FeRhO4 (space group I41md) / r2SCAN (remark: doubtful) / formation energy: -1.1 eV atom⁻¹
low-temperature monoclinic BaBiO3 (space group P21/c, monoclinic) / MACE-MPA-0 (machine-learned potential) / formation energy: -2.0 eV atom⁻¹
tetragonal Ti2GeAs3 (space group P-4m2, tetragonal) / r2SCAN / formation energy: -0.6 eV atom⁻¹
orthorhombic Cs3KRb2Se6 (space group Imm2, orthorhombic) / r2SCAN (remark: doubtful: it includes the strain energy of another functional's geometry) / formation energy: -1.1 eV atom⁻¹